DFT results

Cu/Cu(111), single adatom at an A-type step with alternating Cu and Ni edge atoms was studied in RPBE (remark: the same calculation in r2SCAN+rVV10 missed its lab check on barriers; the added element's arrangement is assumed), where its terrace migration energy for hopping, upper terrace equals 0.066 eV, its ledge diffusion barrier, hopping at the foot of the step equals 0.363 eV, its step-edge crossing barrier for a downward hop, referenced to the adatom at the upper edge equals 0.426 eV, its ΔEES for the hopping mechanism, ETS(descent) − ETS(terrace) equals 0.243 eV, its exchange barrier for interlayer transport down the step, measured from the upper-edge site equals 0.445 eV and its additional step-edge barrier for exchange descent, taken as descent saddle energy minus terrace saddle energy equals 0.262 eV.

Within r2SCAN+rVV10, a single Ru adatom at a B step (with a triangular microfacet) of Ru(0001), with Bi in every third edge site (remark: this method missed its lab check on barriers; the adatom is metastable, as it's lower once it enters or rearranges the surface; it may sink or react before it hops; the program warned about an electronic state; functionals disagree on its spin; the slab's magnetism may be an artefact; the added element's arrangement is assumed) is found to have a terrace migration energy for hopping, upper terrace of 0.626 eV, a ledge diffusion barrier, hopping at the foot of the step of 0.890 eV, a step-edge crossing barrier for a downward hop, referenced to the adatom at the upper edge of 0.798 eV, a ΔEES for the hopping mechanism, ETS(descent) − ETS(terrace) of 0.580 eV, an exchange barrier for interlayer transport down the step, measured from the upper-edge site of 0.544 eV and an additional step-edge barrier for exchange descent, taken as descent saddle energy minus terrace saddle energy of 0.325 eV.

Within RPBE, Rh adatom at a close-packed Ir(100) step (remark: the same calculation in r2SCAN+rVV10 missed its lab check on barriers) is found to have a terrace migration energy for hopping, upper terrace of 0.913 eV, a ledge diffusion barrier, hopping at the foot of the step of 0.816 eV, a step-edge crossing barrier for a downward hop, referenced to the adatom at the upper edge of 1.207 eV, a ΔEES for the hopping mechanism, ETS(descent) − ETS(terrace) of 0.256 eV, an exchange barrier for interlayer transport down the step, measured from the upper-edge site of 1.438 eV and an additional step-edge barrier for exchange descent, taken as descent saddle energy minus terrace saddle energy of 0.487 eV.

an isolated Rh adatom at an In-alloyed B-type step edge on Rh(111) (In in alternate edge sites) was studied in RPBE (remark: the same calculation in r2SCAN+rVV10 missed its lab check on barriers; the adatom is metastable, as it's lower once it enters or rearranges the surface; the added element's arrangement is assumed), where its terrace migration energy for hopping, upper terrace equals 0.177 eV, its ledge diffusion barrier, hopping at the foot of the step equals 0.624 eV, its step-edge crossing barrier for a downward hop, referenced to the adatom at the upper edge equals 0.795 eV, its ΔEES for the hopping mechanism, ETS(descent) − ETS(terrace) equals 0.636 eV, its exchange barrier for interlayer transport down the step, measured from the upper-edge site equals 0.186 eV and its additional step-edge barrier for exchange descent, taken as descent saddle energy minus terrace saddle energy equals 0.027 eV.

Within RPBE, a single Mo adatom at a close-packed step, with Cu in every second site of its edge, of Mo(110) (remark: the same calculation in r2SCAN+rVV10 missed its lab check on barriers; the adatom is metastable, as it's lower once it enters or rearranges the surface; the added element's arrangement is assumed) is found to have a terrace migration energy for hopping, upper terrace of 0.626 eV, a ledge diffusion barrier, hopping at the foot of the step of 0.667 eV, a step-edge crossing barrier for a downward hop, referenced to the adatom at the upper edge of 1.755 eV, a ΔEES for the hopping mechanism, ETS(descent) − ETS(terrace) of 1.642 eV, an exchange barrier for interlayer transport down the step, measured from the upper-edge site of 0.476 eV and an additional step-edge barrier for exchange descent, taken as descent saddle energy minus terrace saddle energy of 0.363 eV.